DFT results

Crystal, Case, Functional, Remark, Result
bare wurtzite ZnO(10-10), "S atom (in SH; bonded to H, and to 2 Zn of the surface) of reacted H2S (split into SH (on Zn) and H (on O)), coverage 0.75 per nm²", PBEsol ΔSCF on r2SCAN+rVV10 geometries, "its lab check passed, but had no case like this; other products may be lower", "S 2p3/2 BE (vs. E_vac of the adsorbate-free surface, one-point calibration to experiment) 167.72 eV"
clean monoclinic ZrO2(-111) surface, "S atom (in C4H9S; bonded to C, and to Zr of the surface; accepting an H bond from O) of reacted BuSH (split into C4H9S (on Zr) and H (on O)), coverage 0.75 per nm²", HSE06 ΔSCF on r2SCAN+rVV10 geometries, "its lab check passed, but had no case like this; other products may be lower", "S 2p3/2 BE (vs. E_vac of the adsorbate-free surface, one-point calibration to experiment) 166.40 eV"
pristine titanium (0001) substrate, "S atom (in C2H5S; bonded to C, and to 4 Ti of the surface) of reacted EtSH (split into C2H5S (on Ti) and H (on Ti)), coverage 0.84 per nm²", r2SCAN ΔSCF on r2SCAN+rVV10 geometries, "its lab check passed, but had no case like this; other products may be lower", "S 2p3/2 BE (vs. EF, one-point calibration to experiment) 162.70 eV"